DFT results

[PBEsol] cubic silver oxide, uniaxially strained by +1.5% along [110]: lowest zone-centre optic mode frequency (negative when imaginary) = 41.13 1/cm
[SevenNet-l3i5+D3(BJ) (machine-learned potential)] wurtzite GaP [P63mc]: lowest zone-centre optic mode frequency (negative when imaginary) = 80.98 1/cm
[PET-OMat-S (machine-learned potential)] In₃Al₅P₈ [Cm]: lowest zone-centre optic mode frequency (negative when imaginary) = 50.73 1/cm
[PBEsol] calcium fluoride [Pnnm]: lowest zone-centre optic mode frequency (negative when imaginary) = 47.62 1/cm, average high-frequency dielectric constant = 2.123, direction-averaged n(0) = 1.457; vs experiment: CaF2 (Fm-3m): electronic permittivity 2.036 (extrapolated from visible refractive index, refractive index dispersion), refractive index 1.43 (typical value)
[PBEsol] hcp lutetium: lowest zone-centre optic mode frequency (negative when imaginary) = 72.34 1/cm
[MACE-MPA-0 (machine-learned potential)] CoFePdNi₅ [P4/mmm]: lowest zone-centre optic mode frequency (negative when imaginary) = 134.3 1/cm
[r2SCAN] YHF [F4̄3m], at a pressure of 8 GPa: lowest zone-centre optic mode frequency (negative when imaginary) = 345.6 1/cm
[PET-OMat-S+D3(BJ) (machine-learned potential)] Ge₃Hf₃N₈ [Pm]: lowest zone-centre optic mode frequency (negative when imaginary) = -31.52 1/cm
[r2SCAN] Ga₂PSb [P4̄m2]: lowest zone-centre optic mode frequency (negative when imaginary) = 73.48 1/cm
[CHGNet 0.3.0 (machine-learned potential)] L12 PtNi₃ [Pm3̄m]: lowest zone-centre optic mode frequency (negative when imaginary) = 98.72 1/cm
[SevenNet-0 (machine-learned potential)] In₃Cu₅O₄ [Cm]: lowest zone-centre optic mode frequency (negative when imaginary) = -26.11 1/cm
[PBEsol] lanthanum lutetium oxide [P3m1]: lowest zone-centre optic mode frequency (negative when imaginary) = 100.0 1/cm, average high-frequency dielectric constant = 4.604